Simulation summary

With PET-OMat-S (machine-learned potential), we obtain for Sr5Ca3N4Se (space group Cm, No. 8) a volume per atom of 25.8 Å³ per atom.

Calculations on HgZn4Se4Te (space group Imm2) with DFT-PBEsol yield a volume per atom of 24.6 Å³ per atom.